Simulation summary

PBEsol predicts that orthorhombic Al$_{2}$InSb$_{3}$ (space group Imm2, #44) (strained +1.5% in shear between [010] and [100]) has an effective mass of electrons of 0.05 m0.
PBEsol predicts that orthorhombic CaHf$_{2}$O$_{6}$Sr (space group Pmn2$_{1}$, #31) has an effective mass of electrons of 0.77 m0.
rev-vdW-DF2 gives hexagonal WSe$_{2}$ (tungsten diselenide) (space group P$\bar{6}$m2, #187) (-3% isotropic strain within the (0001) plane) an effective mass of electrons of 0.43 m0.
mBEEF predicts that Cd2Zn2Se3Te (space group C2) (-1% biaxial strain in the (001) plane) has an effective mass of electrons of 0.12 m0.
GLLB-SC predicts that ilmenite-type LN (space group R$\bar{3}$, #148) (remark: doubtful) has an effective mass of electrons of 3.13 m0.
LDA predicts that monoclinic FeP$_{4}$Ru (space group P2/m, #10) (-1% isotropic strain within the (001) plane) (remark: doubtful: the gap is so narrow that the bands may be inverted) has an effective mass of electrons of 1.16 m0.
TASK predicts that tetragonal CsNbO$_{4}$Rb$_{2}$ (space group I$\bar{4}$2m, #121) (remark: doubtful) has an effective mass of electrons of 2.76 m0.
r²SCAN gives zircon-type lutetium orthovanadate (-3% isotropic strain within the (001) plane) an effective mass of electrons of 1.16 m0.
r2SCAN+rVV10 predicts that monoclinic C$_{4}$MnNS$_{5}$ (space group C2/c, #15) (pressurized to 1 GPa) (remark: doubtful) has an effective mass of electrons of 2.27 m0.
r²SCAN gives orthorhombic Ag$_{2}$BaHfSe$_{4}$ (space group I222, #23) an effective mass of electrons of 0.63 m0.
MS2 predicts that HfO2 (space group Pa-3) has an effective mass of electrons of 0.66 m0.
BEEF-vdW gives tetragonal GeO$_{4}$Ti (space group I$\bar{4}$, #82) (+0.75% isotropic strain within the (001) plane) an effective mass of electrons of 2.66 m0.
AM05 gives rhombohedral Pb$_{4}$SeTe$_{4}$Zn (space group R3m, #160) an effective mass of electrons of 0.66 m0.
PBEsol gives orthorhombic BeSe$_{3}$Te$_{2}$Zn$_{4}$ (space group Imm2, #44) an effective mass of electrons of 0.11 m0.
SCAN gives MgLa2SiO6 (space group R-3) (-3.6% biaxial strain in the (0001) plane, other dimensions held) an effective mass of electrons of 0.58 m0.
TASK gives monoclinic Hf$_{4}$Ni$_{2}$PdPtSi$_{4}$ (space group Pm, #6) an effective mass of electrons of 0.81 m0.